Computed values

When pseudobrookite-type TiGa$_2$O$_5$(011) is calculated with r2SCAN+rVV10 (remark: may be polar), the surface energy per unit area is 1.63 J/m^2.

When rhombohedral lanthanum aluminum oxide(12$\bar{3}$2) [R$\bar{3}$c] is calculated with DFT-r2SCAN, the surface energy per unit area is 1.57 J/m^2.

When D03 WTa$_3$(331) is calculated with DFT-r2SCAN, the surface energy per unit area is 3.02 J/m^2.

When Fe$_6$BC(101) [Pmc2$_1$] is calculated with DFT-r2SCAN, the surface energy per unit area is 2.45 J/m^2.

When CuBiTe$_2$(01$\bar{1}$3) [P3m1] is calculated with DFT-r2SCAN, the surface energy per unit area is 0.22 J/m^2.

We ran DFT-r2SCAN on ReWTi(110) [P4mm] and found that its surface energy per unit area is 3.19 J/m^2.

We ran DFT-r2SCAN on the (10-11) surface of Ba3FeTa2O9 [P-3m1] and found that its surface energy per unit area is 1.12 J/m^2.

We ran DFT-PBEsol on the (321) surface of Zr2Ge [I4/mcm] and found that its surface energy per unit area is 2.18 J/m^2.

When PdHf$_2$(110) [I4/mmm] is calculated with DFT-r2SCAN, the surface energy per unit area is 1.97 J/m^2.

We ran DFT-r2SCAN on Al$_2$NiSc(170) [Cmcm] (spin-restricted) and found that its surface energy per unit area is 1.75 J/m^2.

We ran DFT-PBEsol on TiInN$_2$(11$\bar{2}$3) [R$\bar{3}$m] and found that its surface energy per unit area is 0.35 J/m^2.

We ran r2SCAN+rVV10 on SnPtSr(100) [Pnma] and found that its surface energy per unit area is 1.07 J/m^2.

When AlGaCu$_2$Se$_2$S$_2$(110) [C2] is calculated with DFT-r2SCAN, the surface energy per unit area is 0.49 J/m^2.

When OsTa$_8$(301) [I4/mmm] is calculated with r2SCAN+rVV10, the surface energy per unit area is 3.05 J/m^2.

When GaInMgO$_4$(10$\bar{1}$4) [R3m] is calculated with DFT-r2SCAN, the surface energy per unit area is 1.49 J/m^2.

When Zn$_9$Ni$_3$Sc(11$\bar{1}$) [C2/m] (spin-restricted) is calculated with DFT-r2SCAN, the surface energy per unit area is 1.46 J/m^2.